Simulation summary

DFT (PBE) predicts that orthorhombic HfTiSi2 (Pmc21) (biaxially strained by -1.5% in the (001) plane) has a lattice constant a of 3.663 Å, a lattice constant b of 5.065 Å, a lattice constant c of 6.841 Å, a density of 7.392 g/cm³, a mean distance to the nearest neighbour of 2.513 Å and a shortest distance from Ti to its first shell of neighbours of 2.630 Å. r2SCAN meta-GGA predicts that FePt2Ni (Cmmm) has a density of states within about 0.4 eV of the Fermi level of 0.844 states/eV per atom and a largest spin moment on one atom of 3.301 μB. rev-vdW-DF2 gives monoclinic Sn3Ge3SeS2Te3 (Cm) (remark: doubtful: it includes the strain energy of another functional's geometry) an energy of formation of -0.33 eV/atom. WC gives tetragonal HfZrO4 (P-4m2) (uniaxial strain ε = +2% along [001]) a mean electron mass of 0.92 m_e. DFT (PBE) gives monoclinic MgHfSi2O7 (C2) (biaxially strained by -2.4% in the (010) plane) a lattice constant a of 6.421 Å, a lattice constant b of 8.705 Å, a lattice constant c of 4.646 Å, a density of 4.882 g/cm³, a mean distance to the nearest neighbour of 1.710 Å and a shortest distance from Hf to its first shell of neighbours of 2.057 Å. PET-OMAD-S (machine-learned potential) gives orthorhombic MoRe (Cmm2) (remark: without LO-TO splitting) a top optical phonon of 237 cm-1. PET-OMat-S (machine-learned potential) predicts that orthorhombic MnPdCoPt5 (Pmm2) has a bulk modulus of 176 GPa. BLYP predicts that Be5Pd (F-43m) has a calculated band gap of 0.00 eV. mBJ predicts that tetragonal Zr2TiSiO8 (I-4m2) has a hole mass (harmonic mean over directions) of 6.438 m_e. DFT (PBEsol) predicts that orthorhombic B2Al2P3As (Amm2) (remark: without LO-TO splitting) has a top optical phonon of 651 cm-1. DFT-LDA predicts that PbHgS2 (P3m1) has a volume of 28.5 Å³/atom. PET-OMat-S (machine-learned potential) gives tetragonal CrHfN2 (P4/mmm) a shear modulus (Hill average) of 127.5 GPa, a Young's modulus (Hill average) of 320.3 GPa, an elastic constant C11 of 399.5 GPa, an elastic constant C12 of 147.5 GPa, an elastic constant C13 of 105.2 GPa and an elastic constant C33 of 456.8 GPa. PBE+D3(BJ) predicts that orthorhombic Mg3GeO4 (Cmmm) has a bulk modulus of 140 GPa. DFT (PBEsol) predicts that Co3NiGeSi3 (R3) (-2% biaxial strain in the (0001) plane) has a density of states within about 0.2 eV of the Fermi level of 0.400 states/eV per atom and a mean in-plane stress, positive in tension of -8.431 GPa. r2SCAN meta-GGA predicts that orthorhombic Al4P3As (Amm2) has a calculated smallest direct gap of 1.794 eV. revTPSS gives orthorhombic Hf4CN2 (Cmme) (remark: doubtful: it includes the strain energy of another functional's geometry) an energy of formation of -1.39 eV/atom.